First-principles data

CaCu3Al4O12 (Im-3) was studied in r2SCAN, where its formation energy equals -2.20 eV per atom.

Within r2SCAN, SmAu4Cd3 (Im-3m, no. 229) is found to have a formation energy of -0.33 eV per atom.

Within optB86b-vdW, TmHCl2 (P63/mmc, no. 194) is found to have a formation energy of -1.96 eV per atom.

Within r2SCAN+rVV10, In3GaBr4 (Cmcm) is found to have a formation energy of -0.69 eV per atom.